When gaseous TeMe(OtBu) (name: (tert-butoxo)(methyl)tellurium) is calculated with ωB97X-D3(BJ), the stockholder (Hirshfeld) charge on Te is 0.19 e, the Hirshfeld charge of the methyl ligand is -0.02 e and the Hirshfeld charge q(OtBu) is -0.17 e.
We ran ωB97X-D3(BJ) on gaseous Te(NH2)(OtBu)⁻ (doublet, anion of: amido(tert-butoxo)tellurium) and found that its stockholder (Hirshfeld) charge on Te is -0.12 e, its Hirshfeld charge of the amido ligand is -0.30 e, its Hirshfeld charge q(OtBu) is -0.57 e, its Hirshfeld spin density on Te is 0.66, its Hirshfeld ρ_spin(NH2) is 0.19 and its net spin population on the t-butoxy moiety from Hirshfeld partitioning is 0.15.